bixbyite In$_2$O$_3$ (Ia$\bar{3}$), F$_{O}$-C$_{O}$ pair, C1 geometry, q = +1 by RPBE at r2SCAN's lattice => bond length C-O (at the defect) 1.558 Å, mean distance from F to 2 In neighbours (for the defect's F) 2.212 Å
monoclinic HfO$_2$, La$_{Hf}$-C$_{O}$ pair, charge state -1, 4-fold coordinated O site, C1 symmetry by RPBE at r2SCAN's lattice => bond length C-O (at the defect) 1.577 Å
monoclinic ZrO2 (P21/c), C on O's site next to La on Zr's site, charge -1, at a 4-fold site of O, C1 symmetry by DFT-r2SCAN => bond length C-O (at the defect) 1.534 Å, net spin moment 0 μB